(101) surface of α-cristobalite SiO2 with 4.9 Q³ silanols/nm², band of the O-H stretch of hydrogen-bonded OH bonded to Si (the higher in wavenumber of 2 such; one mode per cell) at the reacting site after the step Sn-O-H* + HfCl4 → Sn-O-HfCl3* + HCl (earlier: SnCl4 binds at O-H and loses Cl as HCl, then H2O replaces the grafted group's Cl with OH, releasing HCl (three times)), 1.6 nm² cell by PBEsol (remark: not checked against measurements; the product may have lower forms) → IR intensity per cell with the field normal to the surface 250 km/mol